DFT results

Formula, Symmetry, Case, Method, Remark, Result
gaseous ZnH(OiPr), -, name: hydrido(isopropoxo)zinc, ωB97M-V without VV10//ωB97X-D3(BJ), not checked against measurements, static electronic polarizability (α_xx + α_yy + α_zz)/3 10.1 Å3
an extra Cu atom in amorphous SiOₓ with x = 1.75, -, Fermi level at mid-gap, r²SCAN, not checked against measurements; the glass is a bond-switching model, thermodynamically stable charge state 1 e
SiC, F-43m, "substitutional Ge on the Si sublattice at an anti-phase boundary on (110), after in-plane rigid-body translation from the ideal configuration, in the 0 charge state", r²SCAN, -, "distance between germanium and its closest atom, for Ge on the site nearest the fault plane 1.943 Å; nearest-neighbor distance of Ge far from the fault 1.955 Å; defect relaxation volume away from the fault, in the bulk-like region 3.0 Å3"
Cl_O in a-InGaZnO4 (cooling rate 3 K/ps), -, host O site with Ga/Zn/Zn/In neighbours originally at 1.88/2.02/2.10/2.29 Å, DD-PBE0, a learned potential made the glass; not checked against measurements; one site in one model; includes a lasting rearrangement of the glass, (+/-) CTL below the CBM -0.58 eV
clean Si(100)-p(2×2) (buckled dimers) + 10.2 Cl/nm², -, "one impact of a neutral 25 eV Ar atom, incident along the normal, on a line that passes 1.55 Å from Cl 0.7 Å below the top and 1.81 Å from Cl 1.9 Å below the top, slab at 0 K, depths below the host's highest atom, negative above it", r2SCAN molecular dynamics, "one trajectory, not a mean", instantaneous projectile kinetic energy (t = 40.9 fs) 11.11 eV; instantaneous projectile kinetic energy (t = 90.7 fs) 7.08 eV; instantaneous projectile kinetic energy (t = 196.8 fs) 1.96 eV; instantaneous projectile kinetic energy (t = 340.8 fs) 1.89 eV; instantaneous projectile kinetic energy (t = 445.8 fs) 2.10 eV
wurtzite AlN, P63mc, "Ti on Al's site next to interstitial H, in its lowest form at each charge", HSE06, the pair may not be bound; not checked against measurements, "defect level E(+2/0) − E_v, hydrostatic strain with ΔV/V₀ = -1.5% 2.262 eV; defect level E(+2/0) − E_v, hydrostatic strain with ΔV/V₀ = +1.5% 2.268 eV; ε(+2/0) − E_VBM at -2% biaxial (001) strain 2.407 eV; ε(+2/0) − E_VBM at +2% biaxial (001) strain 2.121 eV; (+2/0) charge transition level above the VBM at -1% strain under uniaxial stress along [100], most favorable defect orientation 2.301 eV; (+2/0) charge transition level above the VBM at +1% strain under uniaxial stress along [100], most favorable defect orientation 2.249 eV"
amorphous SiO2 with 4.1 OH per nm², -, "reaction O-H* + Ta(NMe2)5 → O-Ta(NMe2)4* + HNMe2 (Ta(NMe2)5 = pentakis(dimethylamido)tantalum), 1.45 nm² cell, gas at 10 Pa", transition-state theory on ωB97M-V//r2SCAN+rVV10, r2SCAN+rVV10 missed its lab check on sticking probabilities; a lower path may exist; one patch of a glass that a learned potential made; the slab has a lower form, "Arrhenius parameter E_a for the rate constant from the adsorbed state at 250 °C 0.02 eV; log k (base 10, k in s⁻¹) for the surface reaction from the adsorbed state at 250 °C 12.7; decadic logarithm of the reverse reaction rate constant, k in s⁻¹, at 250 °C 7.8; log10 γ (γ = reaction probability per collision) at 250 °C 0.0"
clean Mo(110) surface, -, "band of the up-and-down vibration of H bonded to three Mo (mixed with the in-plane vibration of H bonded to three Mo; one mode per cell) at the reacting site after the step EtSH → SEt* + H* (EtSH dissociates at a bond to H), in-plane cell area of 1.1 nm²", rev-vdW-DF2, not checked against measurements; the product may have lower forms, surface-normal component of the infrared intensity per cell 0.4 km/mol
gas-phase dissociative ionization e⁻ + TaMe3 → TaMe2⁺ + CH3 + 2 e⁻, -, -, ωB97M-V//ωB97X-D3(BJ), not checked against measurements; a ground state's spin is unsure; spin-contaminated, minimum energy thermochemically required for the reaction at 0 K 9.77 eV
NiF⁺ + H + 2e⁻ channel in electron ionization of gaseous NiHF, -, -, ωB97M-V//ωB97X-D3(BJ), not checked against measurements, minimum energy thermochemically required for the reaction at 0 K 11.98 eV
amorphous In-Ga-Zn oxide (In:Ga:Zn = 2:1:3), -, "Zn atom (with a share of the trapped electrons; neighbours O at 1.94 and 2.10 Å; nearest metal Zn at 2.59 Å; 2.65 Å from the defect) at interstitial H (charge -1; as a hydroxyl; nearest metals Zn at 2.5 Å, Zn at 2.6 Å, In at 2.7 Å, In at 2.9 Å and Zn at 2.9 Å)", LAK on r2SCAN geometries, "such values missed their lab check; a learned potential made the glass; it may ionize in a larger cell; metals trap two of the electrons, and in HSE06 such forms are almost never as stable as charge +1", QCC C_Q for Zn-67 32.7 MHz; EFG asymmetry parameter η 0.71
pre-reactive complex for gas-phase ligand exchange between TaF5 and Al(C2H5)3 to form Ta(C2H5)F4 and Al(C2H5)2F, -, singlet state, ωB97X-D3(BJ), -, entropy relative to the separated reactants at 298 K and 1 bar -177.1 J/(mol K); r_Ta–C (extra reactant–reactant bond) 2.73 Å; bond order (Mayer) of the additional Ta···C bonding interaction between the reactants 0.25; net charge of the first reactant fragment from Hirshfeld population analysis 0.05 e
Pd_3 on monolayer h-BN, -, "lowest total energy among the structures sampled, no cluster-surface reaction", PBEsol, the same calculation in r2SCAN+rVV10 missed its lab check, "energy released per atom when isolated adatoms aggregate into the cluster (positive if exothermic) 0.60 eV; reaction energy for cluster(N) → cluster(N−1) + isolated adatom, all adsorbed 1.25 eV; E_form per atom (vs. bulk metal) 2.49 eV; binding energy per atom relative to free atoms (positive = bound) 1.95 eV"
second transition state in the aqueous cleavage of the Zr-N bond of ZrF3-NHZr(OH)3 (a cluster model of the oxidised surface of a nitride of Zr) by F⁻, -, "3 further explicit waters, etchant at 1 mol/L, a path on which the metal first binds the new group; at this point: Zr-N breaks", ωB97M-V/SMD//B3LYP-D4, -, Zr–N(leaving group) Wiberg bond index 0.06; IAO-derived charge of the zirconium center 1.86 e; IAO-derived partial atomic charge on the N being displaced -0.99 e
neutral V atom interacting with a neutral Y atom in vacuum, -, "ΔE = E_pair − ΣE_atom, lowest electronic state identified", scalar-relativistic MP2, "not checked against measurements; far from CCSD(T), as second order isn't enough", interaction energy at a separation of 1.3 Å 25.03 eV; interaction energy at a separation of 1.4 Å 13.87 eV; interaction energy at a separation of 1.5 Å 6.850 eV; interaction energy at a separation of 1.6 Å 2.727 eV
gaseous TaO2H⁺, -, "doublet, rearranged, cation of: hydridodioxotantalum", ωB97X-D3(BJ), -, shortest d(Ta–O) 1.673 Å; interatomic distance d(Ta-H) 2.636 Å
Si0.5Ge0.5(100)(2×1) with one H per dimer atom, -, "etch step (*Ge)GeF3 + HF(g) → *GeH + GeF4(g) (HF breaking the last Ge-Ge back bond; once the site has reacted with 2 HF), surface area of 1.22 nm² per cell", RPBE//r2SCAN+rVV10, not checked against measurements; one random arrangement of the alloy, "adsorption energy before reaction (negative if bound) -0.13 eV; E_rxn, isolated reactants to isolated products -0.06 eV; reaction energy to the adsorbed products, referenced to the separated reactants, excluding desorption 0.20 eV; desorption energy of the volatile product -0.26 eV"
Al2O3 (amorphous) on (11-20) ZnO, -, O atom (bonded to 2 Al at 1.77 to 1.85 Å and 1 Zn at 2.09 Å; 0.8 Å into the amorphous Al2O3 from the interface) in a stack, HSE06, one small model of the interface, ground-state intrinsic atomic orbital charge q_IAO of O -1.00 e
combined attack of H3PO4(aq) and H3O⁺(aq) that cleaves the Si–N bond in silicon nitride modeled as the cluster Si(OH)3-NH2, -, "3 extra explicit H2O, [preassociated etchant] = 1 M, associative mechanism", r2SCAN-D4/SMD//B3LYP-D4, this method missed its lab check; ωB97M-V's Si-N barriers are far below those from measured etch rates, maximum Gibbs energy rise from the reactants or any minimum to a later transition state at 25 °C 23.3 kJ mol⁻¹; log10 of the reaction rate per bond in 1/s from the Eyring equation at 25 °C with the preassociated etchant complex at 1 M 8.7
clean Ir(111) surface, -, "Al atom (in C3H9AlN; bonded to N, and to 3 Ir of the surface) of reacted AlH3(NMe3) (split into C3H9AlN (on Ir) and 3 × H (on Ir)), θ = 0.98 nm⁻²", r2SCAN+rVV10, other products may be lower, internuclear distance of the aluminum-nitrogen bond 1.96 Å; Al–Ir(surf) bond length 2.38 Å; height relative to the topmost heavy atom of the surface before adsorption 1.8 Å
single F-for-O substitution in an amorphous oxide with cation composition In:Ga:Zn = 3:1:2, -, "charge -1, as a fluoride ion, with two electrons trapped near it, with F bonded to In at 2.25 Å, In at 2.29 Å, In at 2.33 Å", r²SCAN, a learned potential made the glass; in a larger cell the conduction band may take its electrons, highest harmonic frequency from a partial Hessian of the defect atoms only 313 cm-1; Bader partial charge on that fluorine -0.81 e
"loss of one H atom from adsorbed SiHCl3 to the surface, forming SiCl3* and H*, on Si-terminated NiSi2(111)", -, -, harmonic transition-state theory on RPBE//rev-vdW-DF2, "the reactant is unbound in this method, so this means little", lg(k_fwd/s⁻¹) at 200 °C 5.8; lg(k_fwd/s⁻¹) at 300 °C 6.9; lg(k_fwd/s⁻¹) at 400 °C 7.7
clean (111) surface of bixbyite In2O3, -, "reaction InCl3(PEt3)* + PEt3(g) → InCl3(PEt3)2* at a top In atom (originally bonded to 5 O), surface area of 1.78 nm² per cell", rev-vdW-DF2//r2SCAN+rVV10, not checked against measurements; a state may be metastable, reaction energy of the ligand's uptake -0.81 eV
"FE BaTiO3 (tetragonal, P4mm, (001) orientation) contacted on both sides by TiC(001) electrodes shorted together", -, "17 cation planes thick, ending in BaO, rock-salt TiC strained to fit the film, abrupt single-domain model", PBEsol on r2SCAN+rVV10 geometries, "the same calculation in r2SCAN+rVV10 missed its lab check; the electrode is strained by up to 8.2%; carriers spilled into the film in r2SCAN+rVV10, so barriers and fields reflect a pinned band edge, not the interface; includes any change in the interface's bonding", switching-induced shift of the electron injection barrier (P away from minus toward the electrode) -0.21 eV
aqueous cleavage of the Si-O bond of Si(OH)-O at a bridgehead of the cage Si(OSiH2O)3SiH (a cluster model of SiO2) by H3PO4, -, "extra explicit waters: 3, etchant: 1 M, mechanism: associative", ωB97M-V/SMD//B3LYP-D4, this method missed its lab check; the change with temperature is unreliable, maximum Gibbs energy rise from the reactants or any minimum to a later transition state at 80 °C 85.8 kJ mol⁻¹; log10 of the Eyring rate constant per bond (s⁻¹) at 80 °C and 1 M etchant 0.2; maximum Gibbs energy rise from the reactants or any minimum to a later transition state at 160 °C 105.0 kJ mol⁻¹; log10 of the Eyring rate constant per bond (s⁻¹) at 160 °C and 1 M etchant 0.3
"Al(110) slab, initially bare, with F surface coverage of 17.8 atoms per square nanometre", -, "reaction HF(g) → F(surface) + 1/2 H2(g), surface area of 0.90 nm² per cell", RPBE//r2SCAN+rVV10, "r2SCAN+rVV10 missed its lab check; a rebuilt layer, which a real surface needn't reach", "integral reaction energy at this coverage, averaged from zero coverage -1.53 eV"
gas-phase reaction AsCl2(NMe2) → AsCl2 + NMe2, -, -, a collision-limit estimate on ωB97M-V//PBE0-D3(BJ), not checked against measurements, upper limit of log10 k∞ (k∞ in s⁻¹) at 200 °C -8.0; upper limit of log10 k∞ (k∞ in s⁻¹) at 300 °C -3.2; upper limit of log10 k∞ (k∞ in s⁻¹) at 400 °C 0.1
the reaction Co(Me-amd)* + H* → Co* + HMe-amd* on Al/Co-terminated CoAl(110), -, "HMe-amd: N,N'-dimethylacetamidine, Me-amd: N,N'-dimethylacetamidinate", RPBE//rev-vdW-DF2, may include the slab's own magnetism; the program warned about an electronic state, barrier height from the separately adsorbed reactants 1.30 eV
hydrogenated amorphous silicon carbonitride (SiCN:H) with 39% H (modelled as Si36N22C28H54), -, "reaction Si-C + CH3OH → Si-OCH3 + H-C of one molecule with one Si-C bond, at one 1.92 Å bond picked for a low transition state, with the attacked Si bonded to 2 N and 2 C, and the leaving C to 1 H and 3 Si at angles of 93°, 102° and 146° to the bond", transition-state theory on r2SCAN+rVV10, not checked against measurements; the glass is a bond-switching model; no tunnelling or back reaction, "log10 of the frequency factor in s⁻¹ at 900 °C, zero-point term included 11.5"
"Ru(0001), with a quarter layer of O in hcp hollows (2×2)", -, "surface Ru atom (bonded to 9 Ru, and to F of the adsorbate; 1.2 Å below the adsorbate-free surface's top heavy atom) beside intact adsorbed SiMe3F, coverage 0.99 per nm²", r2SCAN on r2SCAN+rVV10 geometries, -, "ground-state partial charge on Ru from Bader analysis 0.13 e; final-state Bader charge of Ru, including the core-hole charge -0.15 e"
the gas-phase dissociative electron attachment e⁻ + GeH2I → GeHI + H⁻, -, -, CCSD(T)//ωB97X-D3(BJ), not checked against measurements, minimum energy thermochemically required for the reaction at 0 K 1.23 eV
K atom dissolved interstitially in amorphous TaN, -, "initial guess: largest voids, structure relaxed, mean across sites", r²SCAN, this method missed its lab check; a learned potential made the glass; the glass settled further at some sites; other atoms move most in some hops; single hops understate the barrier to diffusion, minimum migration energy for one hop 2.72 eV; solution energy at the transition state of the lowest-barrier hop (bulk K reference) 4.97 eV